With DFT-HSE06, we obtain for Br1 Cl1 O4 Pb2 Sb2 (Amm2) (+0.8% axial strain in the [001] direction) a theoretical lowest direct bandgap of 2.870 eV.
Calculations on BaSrCu4 (Immm) with DFT-PBEsol yield a bulk modulus of 49 GPa.
Calculations on Fe1 Lu3 Sb1 (Pm3̄m) with optB88-vdW yield an enthalpy of formation of -0.19 eV/atom.
With DFT-PBEsol, we obtain for Al3 Ga4 P3 Sb4 (R3m) (+6.75% [0001]/[11̄00] shear strain) (remark: without LO-TO splitting) a highest optical phonon frequency at Γ of 421 cm⁻¹.
Calculations on Ag1 Zn1 Zr2 (P4/mmm) with rev-vdW-DF2 yield an enthalpy of formation of -0.17 eV/atom.
With DFT-PBEsol, we obtain for Al3AsSb2 (P3m1) (at 0.5 GPa) a lowest zone-centre optic mode frequency (negative when imaginary) of 43.64 cm⁻¹, an isotropic average of the lattice thermal conductivity tensor at room temperature of 26.94 W/m·K, a lattice thermal conductivity κ_⊥ (normal to c) at room temperature of 28.51 W/m·K, a lattice thermal conductivity parallel to c (300 K) of 23.81 W/m·K and an isotropic average of the lattice thermal conductivity tensor at room temperature in the absence of isotopic disorder of 27.34 W/m·K.
With DFT-r2SCAN, we obtain for Ba2 La1 O6 Ru1 (P1̄) (P = 4 GPa) (remark: not the ground state; without LO-TO splitting) a highest optical phonon frequency at Γ of 765 cm⁻¹.
With SevenNet-l3i5 (machine-learned potential), we obtain for Al1 Nb8 (Fmmm) a volume per atom of 18.1 Å^3/atom.
Calculations on C15 TaCr₂ (uniaxial [111] strain of +2%, laterally clamped) with DFT-HSE06 (remark: without LO-TO splitting) yield a highest optical phonon frequency at Γ of 401 cm⁻¹.
Calculations on Ga3AlP2Sb2 (R3m) (+1.2% uniaxial strain along [11-20]) with DFT-HSE06 yield a theoretical bandgap of 0.17 eV.
With DFT-HSE06, we obtain for Be1 Cd1 Hg3 S5 (R3m) (remark: without LO-TO splitting) a highest optical phonon frequency at Γ of 621 cm⁻¹.
With DFT-PBEsol, we obtain for Ag1 Ca1 Pt4 (F4̄3m) an enthalpy of formation of -0.50 eV/atom.